AgAlTeSe (Cc), (010) surface, ending in AlSe over AgTe by r2SCAN+rVV10 → isotropic surface stress f (tensile positive) 0.7 N/m
monoclinic Ti2Bi2O7 (#12), point defect H_i by r2SCAN with HSE06 band edges → trap level E_t − E_v (+/-) 2.89 eV, trap depth E_c − E_t (+/-) 0.97 eV